Simulation summary

[r2SCAN meta-GGA] Zr-Ni-Cu compound Zr4NiCu [I422]: ΔEf = -0.21 eV per atom
[BLYP] Mn-Fe-Zn compound MnFeZn4 [P4/mmm], +1.6% [100] uniaxial strain: theoretical VBM–CBM gap = 0.00 eV
[MACE-MPA-0 (machine-learned potential)] PbHg4S5 (lead mercury sulfide) [Imm2]: bulk modulus = 40 GPa
[r2SCAN meta-GGA] Cs3AuBr2 (cesium gold bromide) [I4/mmm]: V/N = 48.8 A^3/atom